Simulation summary

[LAK on r2SCAN geometries] non-crystalline Ga-Zn oxide of metal composition Ga:Zn = 1:2, O atom (bonded to 2 Ga and 1 Zn at 1.87 to 1.90 Å), sample 5, generated by quenching, no defect introduced (remark: such values missed their lab check; a learned potential made the glass): ¹⁷O QCC (C_Q) = 4.31 MHz
[LAK on r2SCAN geometries] amorphous In-Zn oxide (In:Zn = 1:2), O atom (bonded to 1 In and 3 Zn; 3.00 Å from the defect) at an O vacancy (charge +2; the missing O was bonded to 4 Zn; nearest metals Zn at 2.0 Å, Zn at 2.4 Å, Zn at 2.8 Å, Zn at 2.8 Å and Zn at 3.1 Å) (remark: such values missed their lab check; a learned potential made the glass; includes a lasting rearrangement of the glass): ¹⁷O QCC (C_Q) = 2.04 MHz
[LAK on r2SCAN geometries] non-crystalline Ga₂O₃, O atom (bonded to 3 Ga at 1.86 to 1.95 Å) (the lower in coupling of 2 such), sample 6, generated by quenching, no defect introduced (remark: such values missed their lab check; a learned potential made the glass): ¹⁷O QCC (C_Q) = 5.69 MHz
[DFT (r2SCAN)] non-crystalline In-Ga oxide of metal composition In:Ga = 2:1, O atom (bonded to 4 In; 3.41 Å from the defect) at an O vacancy (charge 0; the missing O was bonded to 2 In and 1 Ga; nearest metals Ga at 1.6 Å, In at 1.9 Å, In at 2.6 Å, Ga at 3.1 Å and In at 3.6 Å) (remark: such values missed their lab check; a learned potential made the glass): ¹⁷O QCC (C_Q) = 1.51 MHz, asymmetry ηQ of the quadrupole coupling tensor = 0.69
[DFT (r2SCAN)] amorphous phase of In-Ga-Zn-O with 3:1:2 cation stoichiometry, O atom (neighbours Zn at 1.95 Å (which has 4 O), In at 2.13 Å (5 O), In at 2.16 Å (5 O), In at 2.17 Å (6 O); 2.59 Å from the defect) at an O vacancy (charge 0; the missing O was bonded to 4 In; nearest metals In at 2.0 Å, In at 2.1 Å, In at 2.2 Å, In at 2.6 Å and Ga at 3.5 Å) (remark: such values missed their lab check; a learned potential made the glass; includes a lasting rearrangement of the glass): ¹⁷O QCC (C_Q) = 2.21 MHz, asymmetry ηQ of the quadrupole coupling tensor = 0.82
[DFT (r2SCAN)] amorphous In-Ga oxide (In:Ga = 1:5), O atom (bonded to 1 In and 2 Ga; 3.93 Å from the defect) at interstitial H (charge -1; as a hydroxyl; nearest metals Ga at 2.4 Å, Ga at 2.5 Å, In at 2.6 Å, Ga at 3.0 Å and Ga at 3.1 Å) (remark: such values missed their lab check; a learned potential made the glass; metals trap two of the electrons, and in HSE06 such forms are almost never as stable as charge +1): ¹⁷O QCC (C_Q) = 4.48 MHz, asymmetry ηQ of the quadrupole coupling tensor = 0.57
[LAK on r2SCAN geometries] non-crystalline In-Zn oxide of metal composition In:Zn = 5:1, O atom (of a hydroxyl; neighbours In at 2.18 Å (which has 6 O), In at 2.19 Å (5 O), In at 2.32 Å (6 O); H at 0.983 Å; 0.98 Å from the defect) at interstitial H (charge +1; as a hydroxyl; nearest metals Zn at 2.3 Å, In at 2.4 Å, In at 2.4 Å, In at 2.6 Å and In at 3.7 Å) (remark: such values missed their lab check; a learned potential made the glass): ¹⁷O QCC (C_Q) = -4.81 MHz, asymmetry ηQ of the quadrupole coupling tensor = 0.49
[DFT (r2SCAN)] amorphous phase of In-Ga-Zn-O with 3:2:1 cation stoichiometry, O atom (bonded to 2 In and 2 Ga; to 2 In and 1 Ga without the defect; 2.73 Å from the defect) at interstitial H (charge -1; as H on metal; nearest metals Zn at 1.8 Å, In at 1.8 Å, In at 2.7 Å, Zn at 3.3 Å and Zn at 3.3 Å) (remark: such values missed their lab check; a learned potential made the glass; usually not the lowest form at this charge; the sign means little, as η is near 1): ¹⁷O QCC (C_Q) = -2.68 MHz, asymmetry ηQ of the quadrupole coupling tensor = 0.95